Crystal & Space group & System & Functional & Remark & Result \\
\hline
xenon difluoride & I4/mmm & at p = 6 GPa & vdW-DF3-opt1 & - & softest optical mode frequency at q = 0 (negative if unstable) 186.6 cm⁻¹ \\
TiNa3F7 & R3m & - & r2SCAN & doubtful & direction-averaged hole mass m_h (harmonic mean) 3.720 m₀ \\